DFT results

According to GGA-PBEsol, NaTl3 (Pm-3m) has an electron-phonon-coupling-weighted log-average phonon energy of 4.5 meV, a London penetration depth λL in the clean limit of 38 nm, an intrinsic coherence length ξ0 of 117 nm, a superconducting gap variation over the Fermi surface of 18 % and an electron–phonon coupling constant times mean square phonon energy of 41 meV². According to GGA-PBEsol, Ti6PtGe (Pm-3) has an electron-phonon-coupling-weighted log-average phonon energy of 21.5 meV, a London penetration depth λL in the clean limit of 81 nm, an intrinsic coherence length ξ0 of 60 nm, a superconducting gap variation over the Fermi surface of 28 % and an electron–phonon coupling constant times mean square phonon energy of 328 meV². At the GGA-PBEsol level, Ca2ZrCu4 (R-3m) shows an electron-phonon-coupling-weighted log-average phonon energy of 8.7 meV, a London penetration depth λL in the clean limit of 63 nm, an intrinsic coherence length ξ0 of 995 nm and an electron–phonon coupling constant times mean square phonon energy of 79 meV². According to GGA-PBEsol, K8Pb (R-3) has an electron-phonon-coupling-weighted log-average phonon energy of 3.4 meV and an electron–phonon coupling constant times mean square phonon energy of 7 meV².